Computed values

Compound	Case	Theory	Remark	Result
SiHI2 adsorbed on Si-terminated NiSi2(111) precovered with 5.2 CH2CHCH2 per nm²	1.15 nm² cell	r²SCAN+rVV10//rev-vdW-DF2	the same calculation in rev-vdW-DF2 missed its lab check on clean surfaces; the layer rearranges into a higher form than its reference, and a lower one may exist; the layer has a lower arrangement that the search missed; the search may have missed a lower arrangement of the layer	formation energy w.r.t. HI(g) + SiH4(g) + H2(g) -1.33 eV; change in adsorption energy relative to the clean surface (positive = weaker binding) 1.27 eV
CHCH(CH)O adsorbate on Ir(100)	-	rev-vdW-DF2	this method missed its lab check	formation energy w.r.t. CH4(g) + H2O(g) + H2(g) 2.96 eV
cyclo-CCHCH2CHCCHCH2CH adsorbed on Pt(111)	-	rev-vdW-DF2	this method missed its lab check	ΔE_form (ref. CH4(g) and H2(g)) 7.19 eV
V_Ga near the interface of SiO2 on the polar faces of GaN	0.6 Å into the GaN from interface 1, the Ga face, (0001), of GaN against SiO2, at a site bonded to 3 N + 1 O, Fermi level at the VBM of GaN, against α-Ga	r2SCAN	one site in one model; includes a wider rearrangement of the stack; not checked against measurements	ΔHf (q = +1) 3.80 eV; ΔHf (q = -2) 9.73 eV
near-interface Si_Al in an a-Al2O3/a-SiO2 stack	0.1 Å into the amorphous Al2O3 from interface 2, at a site bonded to 4 O, Fermi level at the VBM of amorphous Al2O3, against Si and fcc Al	r2SCAN	one site in one model; includes a wider rearrangement of the stack; not converged with the cell's size; not checked against measurements	ΔHf (q = -1) 5.72 eV
ZrHF3/D0_23-ZrAl3(110) (Al-terminated)	-	r²SCAN+rVV10//rev-vdW-DF2	the same calculation in rev-vdW-DF2 missed its lab check	formation energy w.r.t. Zr(s) + HF(g) + H2(g) -7.32 eV
HfHCpN adsorbed on Hf/N-terminated HfN(100)	-	rev-vdW-DF2	this method missed its lab check	formation energy referenced to solid Hf and gas-phase CH4, NH3 and H2 2.68 eV
C on Hf's site near the interface of monoclinic HfO2(001) on amorphous SiO2	0.4 Å into the monoclinic HfO2 from interface 2, at a site bonded to 7 O, Fermi level at the VBM of monoclinic HfO2, against graphite and hcp Hf	HISS	one site in one model; a hybrid's energy for a metal is a doubtful reference; not checked against measurements	ΔHf (q = -1) 14.32 eV
interstitial O in a non-crystalline In-Ga-Zn mixed oxide (In:Ga:Zn = 1:4:1 by moles of metal)	site where it relaxes to a peroxide ion at charge 0, O bonded to Ga (1.92, 1.95 Å) and its partner O to Ga (2.03 Å), Zn (2.06 Å), EF at the conduction band bottom, against ½O2	HISS	a learned potential made the glass; not checked against measurements, and a related check on crystals missed; a single hole may be bound too weakly; one site in one model; includes a lasting rearrangement of the glass	charged-state formation energy (q = -1) -0.59 eV
CHCHCCHCHCHCC adsorbate on Rh(100)	-	rev-vdW-DF2	this method missed its lab check	ΔE_form (ref. CH4(g) and H2(g)) 6.78 eV
AlH3Cl on Al/Cu-terminated η2-CuAl(001) (axis setting b < c < a)	-	RPBE//rev-vdW-DF2	the same calculation in rev-vdW-DF2 missed its lab check	formation energy w.r.t. Al(s) + HCl(g) + H2(g) -2.18 eV
an O vacancy near the interface of HfSiO4 on Si(001)	5.6 Å into the amorphous HfSiO4 from interface 1, the upper (001) face of Si against HfSiO4, at a site bonded to 1 Hf + 1 Si, Fermi level at the VBM of Si, against O2 molecules	HSE06	one site in one model; not checked against measurements	ΔHf (q = +1) 5.92 eV; ΔHf (q = 0) 5.62 eV